[r2SCAN+rVV10] Ba2PaSe2S2 (I4/mmm): splitting between the top valence band and the next same-spin band = 2.47 eV
[r2SCAN+U shifted to the HSE06 gap] Ni(VO)2(PO4)2 (P2_1/c): refractive index in the long-wavelength limit = 1.91, ion-clamped dielectric constant = 3.63, refractive index n (λ = 589 nm) = 1.95, optical birefringence (λ → ∞) = 0.223, birefringence Δn at 589 nm = 0.252, reciprocal dispersive power = 27
[r²SCAN] TiRhIrIn (F-43m): modulus of the Rh atomic spin moment with SO coupling = 0.45 Bohr magnetons, modulus of the Ir atomic spin moment with SO coupling = 0.23 Bohr magnetons, total spin magnetization with SOC = 0.81 μB per formula unit
[r2SCAN+U] CsBaUCl6 (P-31c): Vzz(Cs) = 1.18 ×10²¹ V/m², ηQ(Cs) = 0.00, magnitude of CQ(Cs) = 0.098 MHz, Cs NQR frequency ν_NQR (highest line) = 0.021 MHz, Vzz(Ba) = 5.22 ×10²¹ V/m², ηQ(Ba) = 0.00